With DFT-HSE06, we obtain for RuWN [C2/m, No. 12] a calculated bandgap of 0.00 eV.
With DFT-r2SCAN, we obtain for Nb2Ta2AsN3 [Pmm2, No. 25] ((001) in-plane biaxial strain of +0.8%) a volume per atom of 12.5 Å3/atom.
With DFT (LDA), we obtain for AgRbBr2 [R-3m, No. 166] a formation energy from the elements of -1.39 eV per atom.
With PET-OMat-S (machine-learned potential), we obtain for Au2Ag5 [C2/m] a G_VRH of 23.26 GPa, a VRH Young's modulus of 64.74 GPa, a Hill-averaged Poisson ratio of 0.392, a longitudinal wave velocity of the polycrystalline aggregate of 3.243 km/s, a polycrystalline shear wave velocity of 1.369 km/s and a Debye characteristic temperature from elastic data of 176.4 K.
With MACE-MPA-0 (machine-learned potential), we obtain for PdY [Cmcm, No. 63] (+2.4% uniaxial strain parallel to [010]) a minimum optical phonon frequency ω_min at the Γ point (imaginary modes negative) of 84.63 cm-1.
With DFT-HSE06, we obtain for TaAgCl6 [R-3, No. 148] (at a pressure of 1.5 GPa) a dilatation ΔV/V of -8.660 %.
With DFT-PBEsol, we obtain for Ga4N3As [P3m1, No. 156] ((10-10) in-plane biaxial strain of +1.5%) an electron-phonon coupling constant λ of 0.407 and an electron mean free path at 300 K of 10.50 nm.
Calculations on Hg2Cd3S4Te [Imm2, No. 44] ((100) in-plane biaxial strain of -1.5%) with HISS+SOC yield a volume per atom of 26.4 Å3/atom.
With PBEsol+SOC, we obtain for LuScTi4Co6 [I4/mmm] a density of states within about 0.4 eV of the Fermi energy of 0.924 states/eV per atom, a largest single-site spin moment (m_max) of 0.758 μB and a largest single-atom μ_orb (magnitude) of 0.036 μB.
Calculations on GaPdIr2 [P4/mmm, No. 123] (in the unit cell of Ir2NiGa) with DFT-PBEsol yield a density of states within about 0.2 eV of the Fermi energy of 0.643 states/eV per atom and an average vF of 4.166 10⁵ m/s.
Calculations on Cu3SrSi2 [P6/mmm, No. 191] with DFT-PBEsol yield an elastic stiffness coefficient c33 of 205.5 GPa, an elastic stiffness coefficient c44 of 58.38 GPa, a direction-averaged ωp of 5.645 eV, a basal-plane Drude plasma energy ħω_p of 5.179 eV, an intraband plasma energy for polarisation parallel to the c axis of 6.477 eV and a directionally averaged resistivity–mean free path product of 11.31 10⁻¹⁶ Ω m².
Calculations on silver iodide [Fm-3m, No. 225] with DFT-r2SCAN yield a bulk modulus K of 39 GPa. Experiment gives AgI (Fm-3m) a bulk modulus of 26 GPa (B1, 298 K, high-pressure phase, extrapolated to zero pressure, Birch-Murnaghan fit with K0' assumed 5.4, high-pressure X-ray diffraction).